DFT results

According to r2SCAN meta-GGA, an O atom (bonded to 1 In and 2 Ga; 3.95 Å from the defect) at interstitial H (charge -1; as H on metal; nearest metals In at 1.8 Å, Zn at 2.7 Å, Zn at 2.7 Å, Ga at 2.9 Å and Ga at 3.3 Å) in reduced-density amorphous InGaZnO4 (ρ = 5.24 g cm⁻³) (remark: such values missed their lab check; a learned potential made the glass; usually not the lowest form at this charge) has a ¹⁷O quadrupole coupling constant (C_Q) of 5.41 MHz and a quadrupolar asymmetry of 0.12.